Computed values

1. Zr4Ru3Zn (space group Pmmm): DFT (r2SCAN) real part of the relative permittivity at 633 nm -0.26, Im(ε) at 633 nm 26
2. YSc2GeC (space group P4/mmm): DFT (r2SCAN) real part of the relative permittivity at 633 nm 7.0, Im(ε) at 633 nm 15